Simulation summary

crystal	space group	system	method	density of states within about 0.2 eV of the Fermi level [states/eV per atom]	mean Fermi velocity [10⁵ m/s]
B2 PdAl	Pm-3m	-1.2% biaxial strain in the (001) plane	HISS	0.243	13.46